DFT results

ωB97M-V/SMD//B3LYP-D4 predicts that the second transition state in the aqueous cleavage of the Ge-Ge bond of Ge(GeH3)(OH)2-GeH3 (a cluster model of germanium) by HF (1 further explicit water, etchant at 1 mol/L, direct path with no adduct; at this point: H transfer) has a q_IAO(central Ge) of 1.38 e and a net atomic charge of the leaving Ge from IAO population analysis of -0.38 e. ωB97M-V/SMD//B3LYP-D4 predicts that the intermediate in the aqueous cleavage of the Ge-Si bond of GeH3-SiH3 (a cluster model of SiGe) by OH⁻ with N(CH3)4⁺ (3 further explicit waters, etchant at 1 mol/L, its parts already together, direct path with no adduct; at this point: with the bond broken and a new group on the center) has a q_IAO(central Ge) of 0.80 e, a net atomic charge of the leaving Si from IAO population analysis of -0.29 e and a Wiberg bond index of the newly formed Ge–O bond of 0.73.